DFT results

We ran PBEsol on paramontroseite vanadium(IV) oxide and found that its density of states within about 0.4 eV of the Fermi level is 0.511 states/eV per atom, its spin polarisation near the Fermi level is 86.11 % and its largest spin moment on one atom is 0.840 μB. We ran PBEsol on the Pb_In defect in Y6PtIn2 (space group P-62m) (1 in 6) and found that its density of states within about 0.4 eV of the Fermi level is 1.321 states/eV per atom. We ran HSE06 on Cd3Hg2SeTe4 (100) (space group Imm2) (6.8 Å film) and found that its calculated smallest direct gap is 1.708 eV. When the Sb_S defect in sodium sulfhydrate (NaHS) (space group R3m) (1 in 12) is calculated with r2SCAN (remark: doubtful), the largest spin moment on one atom is 0.062 μB. When the Mn_Ni defect in FeNi2 (space group P-3m1) (1 in 18) is calculated with r2SCAN, the density of states within about 0.4 eV of the Fermi level is 0.825 states/eV per atom, the spin polarisation near the Fermi level is -65.33 %, the net spin moment of the cell is 41.27 μB and the largest spin moment on one atom is 3.592 μB. We ran PET-OMat-S (machine-learned potential) on the (001) surface of CaMgS2 (space group Cmcm) (13.7 Å film) and found that its surface energy is 0.3 J/m2. We ran HSE12s on an atomically thin sheet of LiO2Cl (space group P42/ncm) (2 layers) and found that its ionization energy is 6.0 eV. We ran r2SCAN+D3(BJ) on the Zn_Ga defect (site 4 of 5) in InGa5PAs5 (space group Pm) (1 in 10) and found that its substitution energy is 0.8 eV.